Computed values

- orthorhombic AgFe2SbTe4 in No. 39, (001)-plane biaxial strain: +1.2%: DFT-PBEsol density of electronic states g(E) within roughly 0.4 eV on either side of the Fermi level 0.792 states/eV per atom, spin polarization near the Fermi level 4.11 %, maximum atom-resolved spin moment 2.694 μ_B, strain energy 1.033 meV/atom, mean biaxial stress (tension positive) 0.445 GPa
- orthorhombic WTi2IrO8 in No. 35: DFT (LDA) density of electronic states g(E) within roughly 0.4 eV on either side of the Fermi level 0.238 states/eV per atom
- monoclinic Hf5Zr3N8 in No. 10: DFT-PBEsol density of electronic states g(E) within roughly 0.4 eV on either side of the Fermi level 0.285 states/eV per atom
- μ-Ta7Co6, ε_[0001] = +3%, uniaxial: DFT-r2SCAN density of electronic states g(E) within roughly 0.4 eV on either side of the Fermi level 1.054 states/eV per atom, strain energy 12.71 meV/atom, uniaxial normal stress (compression negative) 9.481 GPa